formula & space group & case & functional & remark & result \\
\hline
a free-standing (001) film of 6 cation layers cut from antipolar orthorhombic (Pbca) ZrO2 & - & indexed on a 10.1 × 5.3 × 5.1 Å cell, bare, doped with 2 N for O and 1 O vacancy per 53 Å² cell, dopants in the second cation layer & PBEsol on r²SCAN+rVV10 geometries & the same calculation in r2SCAN+rVV10 missed its lab check; includes a lasting rearrangement of the host; includes a move of the O vacancy to the surface; the doped film is only metastable with the dopants in the middle; includes a rearrangement of a face with the dopants in the middle & segregation energy from the film's middle (negative if favorable) -0.426 eV per N \\
interfacial Pd in the Ir(111)/Ti-TiN(111) coincidence interface (Ti-terminated TiN) & - & one solute atom per 1.02 nm², matched at 16:13 surface cells, rotated by 13.9°, TiN strained by 0.8% and 0.8% & DFT (r2SCAN) & not checked against measurements; an idealized interface, with no sites tried inside the TiN & segregation energy from a substitutional site in bulk Ir (negative if bound) (most stable site) -0.25 eV \\
W & Im-3m, cubic & [0-11] step (for a miscut toward (100)) on the (211) surface, unreconstructed, one layer high, from the vicinal (833) surface with terraces 10.0 Å wide & DFT (PBEsol) & - & lowering of the step energy by relaxation (per period) 58 meV; number of missing neighbours per period (within 3.28 Å, beyond the terraces') 0.67; step period 4.46 Å; step height 1.29 Å \\
GaInZnO$_4$ & R3m, rhombohedral & point defect W$_\text{In}$, ordered model, charge +2, 1 unpaired electron, no free-carrier scattering, averaged over directions & PBEsol (partly with r²SCAN force constants) + T-matrix and Boltzmann transport & the same calculation in r2SCAN missed its lab check on dopants that give free carriers; the defect's scattering is probably a little low; leaves out scattering by the defect's spin or reorientation; the change in the bonds probably reaches beyond the atoms calculated; the real, disordered material conducts heat much less well; sensitive to a small gap between the defect's levels & threshold defect concentration (lowering the lattice thermal conductivity at 300 K by 10%) 2.2e+19 cm⁻³; threshold defect concentration (lowering the lattice thermal conductivity at 300 K by 50%) 4.7e+20 cm⁻³ \\